First-principles data

1. CuBa$_{10}$B$_5$N$_{12}$ (space group P4$_2$/mnm): HSE06 with spin-orbit coupling calculated E$_g$ 2.22 eV
2. WInBiBaO$_6$ (space group P2$_1$/m): r²SCAN density 7.84 g/cc, energy above the lowest-energy combination of other phases 199 meV/atom, atomisation energy per atom 5.27 eV atom⁻¹